Computed values

compound  system  method  remark  result
a-In-Zn-O (cation ratio In:Zn = 1:1)  In atom (bonded to 5 O; 2.60 Å from the defect) at interstitial H (charge +1; as a hydroxyl; nearest metals Zn at 2.3 Å, Zn at 2.5 Å, In at 2.6 Å, Zn at 2.9 Å and In at 2.9 Å)  HSE06 on r²SCAN geometries  such values missed their lab check, which had only other elements; a learned potential made the glass  indium-115 quadrupolar coupling C_Q -279 MHz
single gas-phase pair of neutral In and Lu atoms  lowest-energy electronic solution found, vs. two non-interacting atoms  scalar-relativistic LDA  not checked against measurements  pair potential V(r) at r = 0.4 Å 7768.0 eV; pair potential V(r) at r = 0.45 Å 5353.5 eV; pair potential V(r) at r = 0.5 Å 3770.8 eV; pair potential V(r) at r = 0.6 Å 2024.0 eV; pair potential V(r) at r = 0.7 Å 1153.5 eV; pair potential V(r) at r = 0.8 Å 673.6 eV
amorphous InGaZnO4 cooled from the melt at 270 K/ps  Ga atom (bonded to 4 O; 2.83 Å from the defect) at an O vacancy holding one H (charge +1; as H on metal; the missing O was bonded to 2 In and 2 Zn; nearest metals Zn at 1.8 Å, Zn at 1.8 Å, In at 2.6 Å, In at 2.7 Å and Ga at 2.8 Å)  HSE06 on r²SCAN geometries  such values missed their lab check; a learned potential made the glass  ⁷¹Ga C_Q -17.9 MHz
the aqueous cleavage of the Si-Si bond of Si(SiH3)F2-SiH3 (a cluster model of silicon) by H2F3⁻  3 further explicit waters, etchant at 1 mol/L, associative path  DLPNO-CCSD(T)/CBS//B3LYP-D4 plus ωB97M-V/SMD solvation  this method missed its lab check; rough, as its top isn't a saddle  Gibbs free energy of activation ΔG‡ at 25 °C for the greatest climb from the reactants or any previously reached minimum 73.0 kJ mol⁻¹; common logarithm of the transition-state theory (TST) rate per bond per second in 1 molar etchant at 25 °C 0.0
gas-phase reaction [InCl2(SH)]2 → 2 InCl2(SH)  -  a collision-limit estimate on ωB97M-V//PBE0-D3(BJ)  not checked against measurements  log10 of an upper bound on the high-pressure rate constant in s⁻¹ at 200 °C 4.7; log10 of an upper bound on the high-pressure rate constant in s⁻¹ at 300 °C 7.4; log10 of an upper bound on the high-pressure rate constant in s⁻¹ at 400 °C 9.4
OH-terminated α-cristobalite SiO2(101) (4.9 single silanols/nm²)  etch step (*CH2)(*O)2SiF + HF(g) → (*O)2SiF2 + *CH3 (HF breaking the Si-C back bond; CH2 in place of one of the site's O neighbours), in-plane supercell area: 1.63 nm2  transition-state theory on r²SCAN+rVV10  this method missed its lab check on barriers  log10 of the reaction rate per free site (s⁻¹) from the gas at 1 Torr and 250 °C -12.6; log10 of the reaction rate per free site (s⁻¹) from the gas at 1 Torr and 600 °C -6.5; log10 of the rate coefficient in s⁻¹ for crossing the activation barrier from the adsorbed state, 25 °C -25.1; log10 of the rate coefficient in s⁻¹ for crossing the activation barrier from the adsorbed state, 250 °C -8.9; log10 of the rate coefficient in s⁻¹ for crossing the activation barrier from the adsorbed state, 600 °C -0.3
bare Ru(0001)  RuO4 adsorbed on a full inhibitor layer of isopropanol (bound by iPrOH → C3H7O* + ½ H2; 3.8 per nm²), less one molecule per cell,, 1.57 nm² cell  r²SCAN+rVV10  not checked against measurements  molecular ΔE_ads (negative for binding) -4.66 eV
a-In-Ga-O (cation ratio In:Ga = 1:1)  Ga atom (neighbours O at 1.85, 1.91, 1.93, 1.95 and 1.96 Å; nearest metal Ga at 2.94 Å; 2.54 Å from the defect) at interstitial H (charge +1; as a hydroxyl; nearest metals Ga at 2.5 Å, Ga at 2.6 Å, In at 2.7 Å, In at 3.0 Å and In at 3.0 Å)  HSE06 ΔSCF on r²SCAN geometries  not checked against measurements; a learned potential made the glass; without the cell's charged background, about 0.2 eV higher per unit of positive charge  Ga 2p core-level binding energy shift relative to the Ga average in the defect-free film -0.19 eV
wurtzite AlN with Sc on 16.7% of the cation sites  (0001) film at -2% biaxial strain, one quasi-random Al40Sc8N48 cell  DFT (PBEsol)  not checked against measurements  piezoelectrically stiffened longitudinal sound velocity along the c axis 10.01 km s⁻¹
gaseous SiI4  -  PBE0-D3(BJ)  -  total dipole moment 0.00 D; energy of the highest-lying occupied molecular orbital -7.71 eV; calculated ΔE_HOMO-LUMO 5.07 eV; ZPE 10.8 kJ mol⁻¹; entropy at 298 K and standard pressure 401 J/(mol K); harmonic frequency of the strongest IR band 412 cm-1
Hf(NMe2)4 adsorbed on diamond(100)-(2×1), with one H on each dimer atom  associative (non-dissociative) adsorption at 0.99 nm⁻²  r²SCAN+rVV10  not checked against measurements  adsorption energy, defined as E(adsorbate/surface) − E(surface) − E(free adsorbate) -0.72 eV
H-covered 3C-SiC(001)-2×1  band of the bend of SiH bonded to two C and Si (the lower in wavenumber of 2 such; one mode per cell) at the reacting site before the step CH3(g) + H* → CH4(g) (at a surface Si atom), slab model with a cell area of 1.5 nm²  rev-vdW-DF2  not checked against measurements; less sure, as it couples to atoms that were held  IR band intensity per simulation cell (electric field along the surface normal) 0.0 km/mol